Calculated properties

Within r2SCAN+rVV10, the reaction Ge2H6(g) + H* → GeH3* + GeH4(g) (exchange with a surface group; the molecule's Ge atom gives one of its own H atoms to the leaving group, and takes the surface's) at a surface Si atom on H/Si(110) (1.25 nm² cell) is found to have a new Ge-Si bond length in the product of 2.39 Å and a new Ge-H bond length in the product of 1.52 Å.